Formula & Space group & System & Theory & Remark & a_iso(⁹¹Zr) [MHz] \\
\hline
monoclinic ZrO2 & - & Ge atom occupying a Zr lattice site adjacent to a Ge atom occupying a Zr lattice site, charge +1, spin 1/2, about Ci symmetry, nucleus: Zr with 7 O at 2.03 to 2.44 Å, 3.92 Å from the atom with the most spin, mean of 2 alike & HSE06 hybrid DFT & the isotropic part is numerically unsure by about 3 MHz; the isotropic part lacks core polarization & -1.36 \\
HfZrO4 & Pc & F atom occupying an O lattice site adjacent to a Ta atom occupying a Hf lattice site, polar orthorhombic phase, Hf and Zr in alternate (001) planes, charge -1, spin 1/2, on the O site with 2 Hf and 2 Zr at a mean 2.19 Å, about C1 symmetry, nucleus: Zr with 7 O at 2.04 to 2.31 Å, 3.17 Å from the atom with the most spin & r2SCAN on HSE06 geometries & hardly checked against measurements for such a metal; this charge is never the stable one; the isotropic part is numerically unsure by about 3 MHz; the isotropic part lacks core polarization; in a test radical the isotropic part was over 25% off the all-electron value & 17.1 \\